Simulation summary

- tetragonal ZnIn₂GeN₄ in I-42m, Alᵢ center: r²SCAN (remark: with one Ge atom pushed out of its site) volume change on inserting one Al atom 20.7 Å^3
- hexagonal CrN₂ in P6₃/mmc, Alᵢ center: r²SCAN volume change on inserting one Al atom 20.2 Å^3, change in total magnetic moment of the cell on adding one Al atom 2.82 μ_B